Simulation summary

Task: estimate the r²SCAN result for Pt3Ni3Ge4 (Cm).
Answer: formation energy -0.36 eV/atom